DFT results

GGA-PBEsol predicts that SrSn5 in P6/mmm has a volume of 27.6 Å³/atom.

OFR2 predicts that Hf2ZrIn3 in Cmmm has a volume of 21.0 Å³/atom.

r2SCAN+SOC gives Zn5AgSi in P4/mmm a volume of 15.6 Å³/atom.

r2SCAN+SOC gives TaVPt2Al2 in P-4m2 a volume of 17.5 Å³/atom.

r2SCAN meta-GGA gives Sc6ZnGeN8 in P-42m a volume of 13.7 Å³/atom.

PBEsol+D3 predicts that RbHgF in P4/nmm, #129 (remark: doubtful: it relaxed to a cell whose proportions differ from the given one's by over 8%) has a volume of 22.6 Å³/atom.

GGA-PBEsol predicts that MgPb₂SnSe₄ in C2/m, #12 (3 GPa) has a volume of 24.7 Å³/atom.

vdW-DF2 predicts that Ba2N2H in C2/c has a volume of 22.4 Å³/atom.

GGA-PBEsol gives CuAl₄Si in R3̄m, #166 a volume of 16.8 Å³/atom.

PET-OMAD-S (machine-learned potential) predicts that LuScIn₄S₈ in C2/m, #12 has a volume of 23.6 Å³/atom.

HSE06 hybrid DFT predicts that Ta2W3Ru2 in R-3m has a volume of 15.7 Å³/atom.

GGA-PBEsol gives K2AlGaS4 in C2 a volume of 26.3 Å³/atom.